Calculated properties

[PBEsol on HSE06 geometries] ZnGaInO₄ in No. 10, Al-for-Ga substitution next to a Zn vacancy, Ga and Zn ordered in rows, charge -1, spin 1/2, about C1 symmetry, nucleus: Zn with 4 O at 1.97 to 1.99 Å, 1.99 Å from the atom with the most spin (remark: this charge is never the stable one; the isotropic part lacks core polarization): a_iso(⁶⁷Zn) = -14.4 MHz, axial component (A∥ − A_iso)/2 of the ⁶⁷Zn hyperfine tensor = -1.70 MHz
[PBEsol on HSE06 geometries] ZnO, N-for-O substitution next to H in an interstitial position, charge +1, spin 1/2, about Cs symmetry, nucleus: Zn with 3 O at 1.89 to 1.91 Å, 1 H at 2.17 Å and 1 N at 2.30 Å, 2.3 Å from the atom with the most spin (remark: the isotropic part lacks core polarization): a_iso(⁶⁷Zn) = -20.4 MHz, axial component (A∥ − A_iso)/2 of the ⁶⁷Zn hyperfine tensor = 5.16 MHz
[r²SCAN on HSE06 geometries] Si, substitutional As dopant next to a substitutional Zn dopant, charge +1, spin 1, about C3v symmetry, nucleus: Zn with 3 Si at 2.43 to 2.44 Å and 1 As at 2.44 Å, part of the defect and with the most spin (remark: the ground state is unsure; probably depends on the cell's size; the isotropic part lacks core polarization): a_iso(⁶⁷Zn) = -13.6 MHz, axial component (A∥ − A_iso)/2 of the ⁶⁷Zn hyperfine tensor = -4.15 MHz
[DD-PBE0 on HSE06 geometries] sinoite (Si₂N₂O), Zn-for-Si substitution, charge +1, spin 3/2, about C1 symmetry, nucleus: Zn with 1 O at 1.81 Å and 3 N at 1.92 to 1.97 Å, part of the defect, 1.97 Å from the atom with the most spin (remark: not fully relaxed; the isotropic part lacks core polarization): a_iso(⁶⁷Zn) = -19.5 MHz, axial component (A∥ − A_iso)/2 of the ⁶⁷Zn hyperfine tensor = 1.44 MHz